Ca2N (R-3m, rhombohedral), (11-20) surface plane, 3.6 Å thick
functional: DFT-LDA
work function Φ: 1.8 eV
lab value: Ca2N (R-3m): work function = 2.6 eV (plane perpendicular to the anionic electron layer)

hexagonal close-packed Al, (0001) surface plane, 9.4 Å thick
functional: MS2
work function Φ: 4.0 eV
lab value: Al (fcc, Fm-3m): work function = 4.19 eV

AlMgPt2, (001) film, film thickness ~10 Å, plane indexed on the ordered lattice, Ag replacing the outermost Mg atoms
functional: GGA-PBEsol
work function Φ: 4.9 eV

beta-tin Si, (001) surface plane, 6.6 Å thick
functional: DFT-LDA
work function Φ: 4.5 eV
lab value: Si (Fd-3m): work function = 4.8 eV (single crystal, (001) face, clean 2x1 reconstructed surface, doping below 1e18 cm-3, photoemission yield spectroscopy)